DFT results

| Crystal | System | Functional | Average effective coordination number of Ba | Average length of bonds to Ba [Å] | Average effective coordination number of Hf | Average length of bonds to Hf [Å] | Average effective coordination number of O | Average length of bonds to O [Å] |
|---|---|---|---|---|---|---|---|---|
| Ba-doped polar orthorhombic HfO$_{2}$ (Pca2₁) with Ba on 3.12% of cation sites and charge-compensating vacancies on 1.56% of O sites | (111) film at +2% biaxial strain, one quasi-random Hf31BaO63 cell | r2SCAN+rVV10 | 7.0 | 2.605 | 6.5 | 2.137 | 3.3 | 2.137 |